Calculated properties

- tetragonal SnHfTh [P4/nmm]: linear response in PBEsol λ_ep 0.31
- orthorhombic LuGeTe4 [Cmcm]: r²SCAN+D4 optical transmission window width above the lowest-energy plasmon 0.00 eV, width of the hyperbolic energy window 1.84 eV, CIE 1976 a,b chroma 18, lightness L* 60, color coordinate a* 18, CIE b* 1